At the LDA level, MgLa2SiO6 (I4/m) shows a calculated minimum direct band gap of 3.558 eV.